MnFe3Al4 (space group P4/mmm, No. 123) | r2SCAN | magnetic moment: 0.07 μ_B/atom
YPd5Te (space group P4/mmm, No. 123) | r2SCAN | magnetic moment: 0.00 μ_B/atom